Relaxed structures from a DFT study of Sn substituting for Ni at the (011) twin boundary in MnP-type NiSi

They can include metastable forms and reference structures, such as a clean host or a free molecule. Learned potentials proposed many of the starting structures, and made any amorphous part.

A slab (79 Ni, 80 Si and 1 Sn atoms), relaxed in r2SCAN with the first 24 atoms held:
160
Lattice="5.111 6.4961 0 -5.111 6.4961 0 0 0 40.47" pbc="T T F"
Si -0.293 2.347 19.711
Si 0.298 5.595 19.711
Si -0.293 8.843 19.711
Si 0.298 12.091 19.711
Si -2.95 4.055 20.719
Si 2.161 4.055 20.719
Si -2.156 7.303 20.719
Si 2.955 7.303 20.719
Ni 1.278 2.13 21.662
Ni -1.276 2.772 21.68
Ni -1.273 5.379 21.662
Ni 3.838 5.378 21.662
Ni -3.829 6.02 21.68
Ni 1.282 6.02 21.68
Ni 1.278 8.627 21.662
Ni -1.276 9.268 21.68
Si -0.399 0.802 22.62
Si 0.404 4.05 22.62
Si -0.399 7.298 22.62
Si 0.404 10.546 22.62
Si -2.842 5.568 23.636
Si 2.269 5.568 23.636
Si -2.263 8.816 23.636
Si 2.848 8.816 23.636
Sn 0.47 1.439 5.702
Si 2.131 5.72 6.516
Si -2.054 8.946 6.464
Si 2.978 8.95 6.531
Si -2.898 5.908 6.561
Ni 1.279 3.707 7.198
Ni 1.312 10.319 7.222
Ni -1.17 7.06 7.295
Ni 3.781 6.997 7.386
Ni -1.323 4.407 7.467
Ni -1.344 10.903 7.496
Ni 1.365 7.647 7.566
Si 0.385 12.274 8.125
Si 0.368 5.683 8.229
Si -0.299 9.008 8.224
Si -0.299 2.474 8.298
Si -2.865 4.182 9.232
Si 2.221 4.184 9.218
Si -2.251 7.464 9.187
Si 2.872 7.497 9.333
Ni -1.231 5.518 10.022
Ni 3.882 5.545 9.979
Ni 1.243 2.283 10.062
Ni 1.216 8.789 10.071
Ni -3.797 6.114 10.263
Ni -1.302 9.361 10.334
Ni -1.316 2.862 10.413
Ni 1.3 6.086 10.356
Si -0.338 0.907 11.129
Si 0.365 4.164 11.149
Si -0.384 7.409 11.113
Si 0.354 10.699 11.123
Si -2.211 5.807 12.073
Si 2.918 5.808 12.069
Si -2.899 9.072 12.11
Si 2.186 9.076 12.125
Ni -1.238 3.874 12.891
Ni -3.865 7.118 12.874
Ni 1.238 7.119 12.873
Ni -1.23 10.374 12.886
Ni 1.323 4.468 13.22
Ni -1.315 7.7 13.208
Ni 3.801 7.698 13.206
Ni 1.317 10.956 13.224
Si 0.366 2.516 13.997
Si -0.364 5.762 13.999
Si 0.361 9.004 14
Si -0.361 12.258 13.996
Si -2.194 4.122 14.968
Si 2.919 4.121 14.965
Si -2.912 7.367 14.959
Si 2.196 7.367 14.957
Ni -1.236 2.172 15.738
Ni -3.873 5.425 15.739
Ni 1.241 5.423 15.739
Ni -1.237 8.669 15.74
Ni 1.317 2.754 16.084
Ni -1.313 6.004 16.087
Ni 3.799 6.007 16.083
Ni 1.316 9.25 16.086
Si 0.37 0.808 16.878
Si -0.365 4.055 16.875
Si 0.369 7.303 16.877
Si -0.364 10.553 16.877
Si -2.904 5.65 17.826
Si 2.209 5.65 17.825
Si -2.203 8.897 17.826
Si 2.907 8.897 17.825
Ni 1.242 3.719 18.599
Ni -1.237 6.966 18.601
Ni 3.874 6.966 18.6
Ni 1.243 10.214 18.601
Ni -1.333 4.27 18.978
Ni -3.772 7.519 18.981
Ni 1.339 7.519 18.979
Ni -1.334 10.767 18.979
Ni -1.215 4.238 24.355
Ni -3.89 7.486 24.354
Ni 1.221 7.486 24.355
Ni -1.215 10.734 24.355
Ni 1.318 3.692 24.743
Ni -1.312 6.94 24.743
Ni 3.799 6.94 24.744
Ni 1.318 10.188 24.743
Si -0.339 2.37 25.515
Si 0.346 5.619 25.516
Si -0.34 8.866 25.515
Si 0.346 12.115 25.515
Si -2.186 4.017 26.464
Si 2.925 4.018 26.464
Si -2.919 7.266 26.464
Si 2.192 7.265 26.464
Ni 1.244 2.714 27.267
Ni -1.238 5.962 27.267
Ni 3.873 5.962 27.267
Ni 1.243 9.211 27.267
Ni -1.315 2.132 27.596
Ni -3.79 5.38 27.596
Ni 1.321 5.38 27.596
Ni -1.315 8.628 27.596
Si 0.357 0.826 28.376
Si -0.351 4.074 28.376
Si 0.357 7.322 28.376
Si -0.351 10.57 28.376
Si -2.192 5.675 29.345
Si 2.919 5.675 29.345
Si -2.913 8.923 29.345
Si 2.198 8.922 29.345
Ni 1.252 4.365 30.131
Ni -1.246 7.613 30.131
Ni 3.865 7.613 30.131
Ni 1.252 10.861 30.131
Ni -1.32 3.784 30.439
Ni -3.785 7.033 30.439
Ni 1.326 7.032 30.439
Ni -1.32 10.281 30.439
Si 0.34 2.473 31.21
Si -0.334 5.72 31.21
Si 0.34 8.969 31.21
Si -0.333 12.217 31.21
Si -2.898 3.954 32.261
Si 2.212 3.954 32.262
Si -2.207 7.202 32.262
Si 2.904 7.202 32.262
Ni -1.206 2.642 32.952
Ni -3.9 5.89 32.953
Ni 1.212 5.89 32.953
Ni -1.206 9.138 32.952
Ni 1.278 2.007 33.189
Ni -1.272 5.255 33.189
Ni 3.839 5.255 33.188
Ni 1.279 8.504 33.189
Si -0.4 0.705 33.965
Si 0.406 3.953 33.965
Si -0.4 7.202 33.965
Si 0.406 10.45 33.965

A slab (79 Ni, 80 Si and 1 Sn atoms), relaxed in r2SCAN with the first 24 atoms held:
160
Lattice="5.111 6.4961 0 -5.111 6.4961 0 0 0 40.47" pbc="T T F"
Si -0.293 2.347 19.711
Si 0.298 5.595 19.711
Si -0.293 8.843 19.711
Si 0.298 12.091 19.711
Si -2.95 4.055 20.719
Si 2.161 4.055 20.719
Si -2.156 7.303 20.719
Si 2.955 7.303 20.719
Ni 1.278 2.13 21.662
Ni -1.276 2.772 21.68
Ni -1.273 5.379 21.662
Ni 3.838 5.378 21.662
Ni -3.829 6.02 21.68
Ni 1.282 6.02 21.68
Ni 1.278 8.627 21.662
Ni -1.276 9.268 21.68
Si -0.399 0.802 22.62
Si 0.404 4.05 22.62
Si -0.399 7.298 22.62
Si 0.404 10.546 22.62
Si -2.842 5.568 23.636
Si 2.269 5.568 23.636
Si -2.263 8.816 23.636
Si 2.848 8.816 23.636
Si 2.103 5.666 6.494
Si -2.865 5.649 6.612
Si 2.99 8.905 6.593
Si -2.339 8.764 6.722
Ni 1.264 3.735 7.317
Ni -1.249 6.942 7.341
Ni 3.779 6.923 7.32
Ni 1.303 10.204 7.289
Ni 1.331 7.602 7.529
Ni -1.368 10.847 7.518
Ni -1.291 4.285 7.662
Si -0.183 2.242 8.138
Si 0.366 12.242 8.129
Si -0.349 8.938 8.187
Si 0.386 5.67 8.277
Si -2.93 4.217 9.278
Si 2.235 4.201 9.28
Si -2.241 7.428 9.269
Si 2.871 7.441 9.272
Ni 1.244 2.264 10.038
Ni -1.231 5.503 10.043
Ni 3.887 5.517 10.035
Ni 1.219 8.759 10.034
Ni -1.298 2.855 10.251
Ni -3.819 6.104 10.311
Ni -1.305 9.335 10.34
Ni 1.317 6.081 10.393
Si -0.364 0.933 11.112
Si 0.354 4.138 11.136
Si -0.37 7.397 11.131
Si 0.359 10.658 11.133
Si -2.216 5.803 12.092
Si 2.929 5.803 12.104
Si 2.224 9.05 12.071
Si -2.901 9.054 12.102
Ni -1.241 3.865 12.879
Ni -3.878 7.115 12.875
Ni 1.245 7.112 12.877
Ni -1.229 10.356 12.889
Ni 1.318 4.45 13.211
Ni -1.316 7.691 13.215
Ni 3.797 7.691 13.212
Ni 1.321 10.933 13.217
Si 0.359 2.506 13.996
Si -0.36 5.752 13.996
Si 0.368 8.989 13.997
Si -0.353 12.244 14
Si -2.192 4.111 14.964
Si 2.919 4.112 14.965
Si -2.917 7.36 14.958
Si 2.198 7.358 14.962
Ni -1.236 2.164 15.743
Ni -3.87 5.413 15.742
Ni 1.241 5.414 15.738
Ni -1.238 8.659 15.74
Ni 1.315 2.748 16.082
Ni -1.312 5.996 16.083
Ni 3.8 5.996 16.085
Ni 1.317 9.243 16.084
Si 0.371 0.8 16.876
Si -0.365 4.048 16.876
Si 0.37 7.296 16.875
Si -0.364 10.542 16.877
Si -2.903 5.648 17.826
Si 2.209 5.647 17.825
Si -2.205 8.896 17.825
Si 2.907 8.896 17.827
Ni 1.242 3.716 18.599
Ni -1.237 6.965 18.599
Ni 3.874 6.965 18.599
Ni 1.242 10.212 18.601
Ni -1.334 4.27 18.978
Ni -3.772 7.518 18.977
Ni 1.338 7.518 18.977
Ni -1.334 10.766 18.977
Ni -1.216 4.24 24.359
Ni -3.89 7.486 24.36
Ni 1.221 7.486 24.352
Ni -1.213 10.735 24.354
Ni 1.318 3.691 24.744
Ni -1.313 6.939 24.744
Ni 3.799 6.939 24.743
Ni 1.32 10.189 24.743
Si -0.344 2.372 25.519
Si 0.347 5.619 25.513
Si -0.338 8.867 25.513
Si 0.346 12.114 25.521
Si -2.188 4.021 26.468
Si 2.932 4.015 26.461
Si -2.918 7.267 26.468
Si 2.193 7.267 26.461
Ni 1.243 2.721 27.26
Ni -1.237 5.958 27.268
Ni 3.871 5.961 27.266
Ni 1.244 9.215 27.263
Ni -1.324 2.141 27.604
Ni -3.796 5.381 27.608
Ni 1.323 5.376 27.59
Ni -1.31 8.628 27.591
Si 0.345 0.835 28.363
Si -0.347 4.07 28.391
Si 0.376 7.328 28.357
Si -0.341 10.566 28.397
Si -2.191 5.657 29.343
Si 2.908 5.681 29.34
Si -2.914 8.914 29.332
Si 2.186 8.957 29.362
Ni 1.26 4.345 30.133
Ni -1.228 7.613 30.072
Ni 3.849 7.634 30.142
Ni 1.247 10.875 30.21
Ni -3.788 7.034 30.398
Ni 1.33 7.048 30.43
Ni -1.33 10.273 30.442
Ni -1.305 3.783 30.468
Si -0.31 5.733 31.178
Si -0.401 12.243 31.173
Si 0.358 2.449 31.254
Si 0.298 8.943 31.267
Si -2.171 7.287 32.178
Si -2.908 3.891 32.29
Si 2.216 3.97 32.291
Si 2.874 7.228 32.297
Ni -3.857 5.902 32.722
Ni -1.192 2.633 32.975
Ni 1.183 5.914 32.975
Ni -1.203 9.179 33.049
Ni -1.292 5.259 33.121
Ni 3.84 5.285 33.18
Ni 1.304 1.996 33.276
Ni 1.245 8.543 33.278
Si 0.382 3.974 33.946
Si -0.387 0.674 34.033
Si -0.456 7.208 34.022
Si 0.439 10.595 34.063
Sn -2.943 6.342 35.164

A slab (80 Ni and 80 Si atoms), relaxed in r2SCAN with the first 24 atoms held:
160
Lattice="5.111 6.4961 0 -5.111 6.4961 0 0 0 40.47" pbc="T T F"
Si -0.293 2.347 19.711
Si 0.298 5.595 19.711
Si -0.293 8.843 19.711
Si 0.298 12.091 19.711
Si -2.95 4.055 20.719
Si 2.161 4.055 20.719
Si -2.156 7.303 20.719
Si 2.955 7.303 20.719
Ni 1.278 2.13 21.662
Ni -1.276 2.772 21.68
Ni -1.273 5.379 21.662
Ni 3.838 5.378 21.662
Ni -3.829 6.02 21.68
Ni 1.282 6.02 21.68
Ni 1.278 8.627 21.662
Ni -1.276 9.268 21.68
Si -0.399 0.802 22.62
Si 0.404 4.05 22.62
Si -0.399 7.298 22.62
Si 0.404 10.546 22.62
Si -2.842 5.568 23.636
Si 2.269 5.568 23.636
Si -2.263 8.816 23.636
Si 2.848 8.816 23.636
Si 2.103 5.673 6.494
Si -2.864 5.655 6.612
Si 2.991 8.912 6.593
Si -2.34 8.769 6.723
Ni 1.264 3.741 7.318
Ni -1.249 6.948 7.341
Ni 3.779 6.929 7.32
Ni 1.303 10.211 7.289
Ni 1.332 7.608 7.529
Ni -1.368 10.854 7.518
Ni -1.291 4.291 7.662
Si -0.183 2.248 8.137
Si 0.366 12.248 8.129
Si -0.349 8.944 8.187
Si 0.386 5.677 8.278
Si -2.93 4.224 9.278
Si 2.235 4.207 9.28
Si -2.241 7.434 9.268
Si 2.872 7.447 9.272
Ni 1.244 2.27 10.037
Ni -1.231 5.509 10.044
Ni 3.887 5.524 10.035
Ni 1.219 8.765 10.033
Ni -1.298 2.861 10.251
Ni -3.819 6.11 10.311
Ni -1.305 9.341 10.34
Ni 1.317 6.088 10.394
Si -0.364 0.939 11.112
Si 0.354 4.144 11.136
Si -0.37 7.403 11.13
Si 0.359 10.664 11.133
Si -2.216 5.809 12.092
Si 2.929 5.808 12.104
Si -2.901 9.06 12.102
Si 2.223 9.055 12.071
Ni -1.241 3.87 12.879
Ni -3.878 7.12 12.875
Ni 1.245 7.117 12.876
Ni -1.229 10.361 12.888
Ni 1.318 4.455 13.211
Ni -1.316 7.696 13.215
Ni 3.797 7.696 13.212
Ni 1.321 10.938 13.217
Si 0.358 2.511 13.996
Si -0.361 5.757 13.997
Si 0.368 8.994 13.997
Si -0.354 12.249 14
Si -2.192 4.114 14.964
Si 2.919 4.115 14.965
Si -2.917 7.363 14.958
Si 2.198 7.362 14.961
Ni -1.236 2.167 15.743
Ni -3.87 5.417 15.742
Ni 1.241 5.417 15.738
Ni -1.238 8.662 15.739
Ni 1.315 2.751 16.082
Ni -1.313 5.999 16.084
Ni 3.8 5.998 16.086
Ni 1.318 9.246 16.084
Si 0.371 0.802 16.877
Si -0.365 4.051 16.876
Si 0.37 7.298 16.874
Si -0.364 10.545 16.876
Si -2.903 5.649 17.827
Si 2.208 5.648 17.825
Si -2.205 8.897 17.825
Si 2.907 8.897 17.827
Ni 1.242 3.717 18.6
Ni -1.237 6.966 18.599
Ni 3.874 6.965 18.6
Ni 1.243 10.213 18.601
Ni -1.334 4.271 18.978
Ni -3.772 7.519 18.978
Ni 1.338 7.518 18.977
Ni -1.334 10.767 18.977
Ni -1.215 4.238 24.355
Ni -3.89 7.486 24.356
Ni 1.221 7.487 24.354
Ni -1.214 10.735 24.355
Ni 1.318 3.692 24.744
Ni -1.312 6.94 24.742
Ni 3.799 6.939 24.743
Ni 1.318 10.188 24.743
Si -0.342 2.37 25.517
Si 0.347 5.62 25.513
Si -0.338 8.866 25.516
Si 0.346 12.115 25.519
Si -2.189 4.019 26.464
Si 2.93 4.015 26.463
Si -2.92 7.266 26.465
Si 2.192 7.266 26.464
Ni 1.243 2.716 27.262
Ni -1.238 5.963 27.261
Ni 3.872 5.961 27.268
Ni 1.244 9.212 27.27
Ni -1.32 2.135 27.599
Ni -3.792 5.382 27.603
Ni 1.323 5.378 27.59
Ni -1.311 8.626 27.594
Si 0.352 0.83 28.373
Si -0.355 4.078 28.37
Si 0.364 7.319 28.375
Si -0.348 10.568 28.387
Si -2.189 5.673 29.344
Si 2.917 5.68 29.345
Si -2.911 8.921 29.336
Si 2.19 8.931 29.356
Ni 1.251 4.367 30.112
Ni -1.237 7.618 30.115
Ni 3.859 7.618 30.132
Ni 1.25 10.866 30.157
Ni -1.318 3.789 30.435
Ni -3.784 7.031 30.428
Ni 1.328 7.038 30.445
Ni -1.323 10.28 30.447
Si 0.342 2.472 31.193
Si -0.32 5.721 31.222
Si 0.322 8.96 31.24
Si -0.352 12.228 31.212
Si -2.194 7.213 32.206
Si -2.888 3.918 32.27
Si 2.214 4.007 32.252
Si 2.917 7.212 32.287
Ni -3.882 5.866 32.905
Ni -1.188 2.635 32.954
Ni 1.209 5.921 32.991
Ni -1.239 9.156 32.978
Ni 1.273 2.078 33.184
Ni -1.284 5.253 33.182
Ni 3.845 5.288 33.212
Ni 1.273 8.5 33.217
Si -0.324 0.713 34.008
Si 0.389 3.989 33.959
Si 0.391 10.451 33.951
Si -0.335 7.204 34.106
Ni -2.454 7.166 34.464
